H(i) in CuAu-ordered GaSb0.5As0.5 in No. 115 was studied in r2SCAN+rVV10 with HSE06 band edges, where its ε(+1/-1) − Ev equals 0.47 eV and its Ec − ε(+1/-1) equals 0.20 eV.
Cr(Sr) in ordered SrSe0.2S0.8 in No. 12 (4i position, fractional coordinates 0.2, 0, 0.8) was studied in HSE06, where its ε(+1/0) − Ev equals 1.25 eV, its donor ionization energy (+1/0) equals 2.04 eV, its acceptor ionization energy (0/-1) equals 2.68 eV and its Ec − ε(0/-1) equals 0.61 eV.
N(O)-N(O) in m-zirconia was studied in PBE0 (remark: N_O–N_O(+6) may not be converged), where its ε(+6/+4) − Ev equals 1.02 eV.
Within r2SCAN+rVV10 with HSE06 band edges, S(i) in ordered ZrSe0.5S1.5 in No. 12 (remark: further charges may be stable) is found to have an ε(0/-2) − Ev of 1.09 eV and an Ec − ε(0/-2) of 0.25 eV.
Within r2SCAN with HSE06 band edges, F(O) in Rb2Cd(SeO3)2 in No. 166 is found to have an ε(+1/0) − Ev of 2.50 eV, a donor ionization energy (+1/0) of 2.94 eV, an acceptor ionization energy (0/-1) of 3.53 eV and an Ec − ε(0/-1) of 1.91 eV.
Within HSE06, C(Ga)-Li(Ga) in α-gallium nitride is found to have an ε(+1/0) − Ev of 0.40 eV, a donor ionization energy (+1/0) of 2.80 eV, an acceptor ionization energy (0/-1) of 1.38 eV and an Ec − ε(0/-1) of 1.81 eV.
Within r2SCAN with HSE06 band edges, As(Ga) in CuAu-ordered Ga0.5Al0.5As in No. 115 is found to have an ε(+2/+1) − Ev of 0.38 eV, an Ec − ε(+2/+1) of 1.46 eV, an ε(+1/0) − Ev of 0.82 eV and a donor ionization energy (+1/0) of 1.03 eV.
Cl(O) in vanadium pentoxide in No. 9 (Wyck. 4a, frac. coords. 0.52 0.16 0.02) was studied in r2SCAN with HSE06 band edges, where its ε(+1/0) − Ev equals 2.09 eV and its donor ionization energy (+1/0) equals 0.89 eV.
V(Si) in BaZn2Si2O7 in No. 63 was studied in HSE06, where its ε(+2/+1) − Ev equals 1.12 eV, its Ec − ε(+2/+1) equals 4.15 eV, its ε(+1/0) − Ev equals 1.70 eV, its donor ionization energy (+1/0) equals 3.57 eV, its ε(0/-2) − Ev equals 2.87 eV and its Ec − ε(0/-2) equals 2.40 eV.
Within r2SCAN+rVV10 with HSE06 band edges, Sn(Ag) in Ag2SnSe3 in No. 44 is found to have an ε(+1/0) − Ev of 0.05 eV and a donor ionization energy (+1/0) of 0.06 eV.
Within HSE06, W on Ta's site in Li4TaNb3O12 in R3 (remark: further charges may be stable) is found to have an ε(+1/0) − Ev of 4.16 eV, a donor ionization energy (+1/0) of 0.95 eV, an acceptor ionization energy (0/-1) of 4.29 eV and an Ec − ε(0/-1) of 0.82 eV.
C(Si)-C(Si) in 4H-silicon carbide was studied in HSE06, where its ε(+2/+1) − Ev equals 0.16 eV, its Ec − ε(+2/+1) equals 2.98 eV, its ε(+1/0) − Ev equals 0.23 eV and its donor ionization energy (+1/0) equals 2.91 eV.